DFT results

CsRbClI (R3m)
functional: DFT (LDA)
average electron effective mass: 0.34 m_0

α-magnesium sulfate, [010] axis strained by -2.25%, remaining dimensions unchanged
functional: SCAN
average electron effective mass: 0.49 m_0

HgZnS2 (mercury zinc sulfide) (P3m1)
functional: DFT (PBE)
average electron effective mass: 0.07 m_0

orthorhombic yttrium chromite, biaxial ε∥ = -1%, (100) plane
functional: revTPSS
remark: not the ground state; doubtful
average electron effective mass: 1.99 m_0

BeBrCl (Pbam)
functional: GLLB-SC
average electron effective mass: 0.62 m_0

SiO2 (C2/c)
functional: DFT (PBE)
average electron effective mass: 0.55 m_0
experimental value: SiO2 (amorphous): electron mass = 0.5 m_e (film, tunnelling effective mass, thermally grown thin oxide, Fowler-Nordheim tunnelling)

WMoS4, sheet, -0.75% uniaxial strain in its plane, at right angles to a shortest lattice vector
functional: DFT (PBEsol)
remark: doubtful
average electron effective mass: 0.44 m_0

PbCsFBr2 (P4/mmm), -0.75% strain applied along the [110] axis
functional: rev-vdW-DF2
average electron effective mass: 0.26 m_0